Simulation summary

La8As3Se5 in R-3m, Te substituting for Se (site 1 of 3), 1 in 10
functional: hybrid DFT (HSE06)
substitution energy: 0.96 eV

BaMgAgGa in R3m, neutral Ag vacancy, 32-atom cell, from the pure elements
functional: DFT (r2SCAN)
energy of formation: 0.64 eV

BaCa2La3Ge3Sn3 in #5
functional: vdW-DF3-opt2
near-Fermi-level density of states (DOS, window half-width ≈ 0.4 eV): 0.673 states/eV per atom

Mg2Th in #227, neutral Mg(Th), simulation box of 24 atoms
functional: DFT (r2SCAN)
near-Fermi-level density of states (DOS, window half-width ≈ 0.4 eV): 0.881 states/eV per atom

SiBiTe3, neutral Si-on-Bi antisite in a sheet, 30-atom cell
functional: HISS
E_vac − E_CBM: 5.16 eV

ScZrPtPd in #216
functional: PET-OMAD-S (machine-learned potential)
enthalpy of formation: -0.93 eV/atom

Mg2Ni3As(10-10) in #194, thickness t = 8.6 Å
functional: hybrid DFT (HSE06)
workfunction: 3.85 eV

TaNi2Al3 in #123
functional: DFT (PBEsol)
near-Fermi-level density of states (DOS, window half-width ≈ 0.2 eV): 0.391 states/eV per atom
Voigt–Reuss–Hill shear modulus: 87.45 GPa
aggregate Young's modulus Y (VRH): 224.2 GPa
elastic stiffness c11: 280.0 GPa
elastic stiffness c12: 103.7 GPa
elastic stiffness c13: 140.2 GPa

NbMo3SSe7 in #156, neutral Cu(i), simulation box of 36 atoms
functional: GFN1-xTB (tight binding)
remark: doubtful: it relaxed to a cell whose proportions differ from the given one's by over 8%
near-Fermi-level density of states (DOS, window half-width ≈ 0.4 eV): 0.381 states/eV per atom

ScAlN2 in #160, C(N) (next to 4 Sc), 1 out of 16
functional: DFT (r2SCAN)
substitution energy: 4.87 eV

MnReAl in #107
functional: hybrid DFT (HSE06)
remark: doubtful: it includes the strain energy of another functional's geometry
ΔH_mix relative to Mn2Al (I4/mmm) and Re2Al (I4/mmm): -20.98 meV per atom

Pd3Ni in I4/mmm, (100) surface, 5.7 Å film
functional: HSE03
theoretical energy band gap: 0.00 eV

Co2HfSi2 in I4/mmm, Nb substituting for Si, 1 in 10
functional: DFT (r2SCAN)
a: 3.730 angstrom
unit cell dimension c: 9.698 angstrom
avg. dopant–NN distance (5 neighbors): 2.331 angstrom
volumetric strain based on volume per atom: 3.245 %

CuAsSe in #62
functional: DFT (PBEsol)
near-Fermi-level density of states (DOS, window half-width ≈ 0.4 eV): 0.163 states/eV per atom

K2Pt(311) in #225, thickness t = 11.3 Å
functional: hybrid DFT (HSE06)
E_vac − E_CBM: 2.02 eV

magnesium orthosilicate in #164, Na(Mg) (site 1 of 2), 1 out of 12
functional: r2SCAN+rVV10
substitution energy: 4.74 eV